An O atom (bonded to 2 In and 2 Zn; 3.63 Å from the defect) at an O vacancy (charge 0; the missing O was bonded to 3 In and 1 Zn; nearest metals Zn at 1.6 Å, In at 1.6 Å, In at 2.3 Å, In at 2.5 Å and Ga at 3.6 Å) in InGaZnO4 (amorphous) was studied in r2SCAN (remark: not checked against measurements; a learned potential made the glass; with the core hole its sign may differ), where its initial-state O 1s core-level binding energy shift relative to the O average in the defect-free film equals 0.49 eV and its initial-state chemical shift of the O 1s XPS binding energy from the same atom's defect-free value equals -0.10 eV.
An O atom (bonded to 2 In and 2 Ga; 3.30 Å from the defect) at an O vacancy (charge 0; the missing O was bonded to 1 In and 2 Ga; nearest metals Ga at 1.4 Å, Ga at 1.6 Å, In at 2.6 Å, In at 3.8 Å and In at 3.9 Å) in non-crystalline In-Ga oxide of metal composition In:Ga = 1:1 was studied in r2SCAN (remark: not checked against measurements; a learned potential made the glass; with the core hole its sign may differ), where its initial-state O 1s core-level binding energy shift relative to the O average in the defect-free film equals 0.70 eV and its initial-state chemical shift of the O 1s XPS binding energy from the same atom's defect-free value equals -0.29 eV.
An O atom (bonded to 1 Ga and 3 Zn; to 1 Ga and 2 Zn without the defect; 3.36 Å from the defect) at interstitial H (charge -1; as a hydroxyl; nearest metals Ga at 2.3 Å, Zn at 2.3 Å, Zn at 2.4 Å, Zn at 2.6 Å and Zn at 2.7 Å) in non-crystalline Ga-Zn oxide of metal composition Ga:Zn = 1:2 was studied in r2SCAN (remark: not checked against measurements; a learned potential made the glass; metals trap two of the electrons, and in HSE06 such forms are almost never as stable as charge +1; includes a lasting rearrangement of the glass; without the cell's charged background, about 0.2 eV higher per unit of positive charge; with the core hole its sign may differ), where its initial-state O 1s core-level binding energy shift relative to the O average in the defect-free film equals -0.45 eV and its initial-state chemical shift of the O 1s XPS binding energy from the same atom's defect-free value equals -0.27 eV.
Within r2SCAN, an O atom (bonded to 3 Ga; 2.86 Å from the defect) at an O vacancy (charge +2; the missing O was bonded to 1 In and 2 Ga; nearest metals In at 2.2 Å, Ga at 3.0 Å, Ga at 3.0 Å, Zn at 3.1 Å and Ga at 3.4 Å) in amorphous phase of In-Ga-Zn-O with 1:1:2 cation stoichiometry (remark: not checked against measurements; a learned potential made the glass; without the cell's charged background, about 0.2 eV higher per unit of positive charge; with the core hole its sign may differ) is found to have an initial-state O 1s core-level binding energy shift relative to the O average in the defect-free film of 1.01 eV and an initial-state chemical shift of the O 1s XPS binding energy from the same atom's defect-free value of 0.40 eV.